Calculated properties

| compound | space group | case | functional | remark | result |
|---|---|---|---|---|---|
| Al2 Y1 | Fd-3m, no. 227 | Al monovacancy (V_Al) | RPBE + defect scattering theory | not checked against measurements | residual resistivity increase per at.% of defects, dilute limit 27.4 μΩ cm per at.% |
| AlCl2I(ads) → AlClI(ads) + Cl(ads) on Al-terminated Al3Ti(110) | - | - | rev-vdW-DF2 | this method puts whole depositions too far uphill | reaction energy for separately adsorbed reactants and products 0.16 eV |
| Hf1 O4 Zr1 | Pc, no. 7 | Ti at the Hf position (Ti_Hf), polar orthorhombic phase, Hf and Zr in alternate (001) planes, charge -1, spin 1/2, about C1 symmetry, nucleus: Ti with 7 O at 2.03 to 2.42 Å, part of the defect and with the most spin | DD-PBE0 on HSE06 geometries | - | integrated spin magnetization in the atom's Voronoi volume 0.903 electrons |
| gas-phase reaction Al(acac)Cl2 → AlCl2 + acac | - | acac: acetylacetonate | a collision-limit estimate on ωB97M(2)//PBE0-D3(BJ) with Lindemann falloff | not checked against measurements | log₁₀ kub (s⁻¹), upper bound at T = 300 °C and p(N2) = 100 Pa -32.3 |